Crystal & System & Theory & Remark & Log10 of the forward rate constant in s⁻¹ (200 °C) & Log10 of the forward rate constant in s⁻¹ (300 °C) & Log10 of the forward rate constant in s⁻¹ (400 °C) & Log10 of the backward rate constant in s⁻¹ (300 °C, per site at unit coverages) \\
\hline
N₂H₄* dissociation to 2 NH₂* on the Mo(110) surface covered with 1.8 CH₂CHCHCH₂ per nm² & slab area 1.12 × 10⁻¹⁴ cm² per cell & harmonic transition-state theory on optB88-vdW//rev-vdW-DF2 & the same calculation in rev-vdW-DF2 missed its lab check on clean surfaces' barriers; the layer has a lower arrangement that the search missed & 11.8 & 12.0 & 12.2 & -15.5 \\